Hf3ZrN2 [Amm2], on the lattice of ZrTi3N2; r²SCAN; mean nearest-neighbour (NN) spacing: 2.099 Å; ⟨d⟩ from the Hf site to its 3 NNs: 2.111 Å
Zr3O [R-3c], fixed Zr3N cell; r²SCAN; mean nearest-neighbour (NN) spacing: 2.279 Å; ⟨d⟩ from the O site to its 6 NNs: 2.279 Å